Compound	Space group	Theory	net magnetic moment μ [μB/atom]
epsilon-dititanium nitride	-	PBE	0.00
AgF₄Zn	P2₁/c, monoclinic	r2SCAN+rVV10	0.00